First-principles data

Mg4SnSi3N8 (P3m1) was studied in r2SCAN, where its electron band mass equals 0.26 m0.

Na6AsPSe8 (P-4) was studied in revPBE, where its electron band mass equals 0.52 m0.

A sheet of Zr2TiSnS8 was studied in vdW-DF-C09, where its electron band mass equals 0.38 m0.

Within PBEsol, Cd2TiSnO6 (R3) is found to have an electron band mass of 0.32 m0.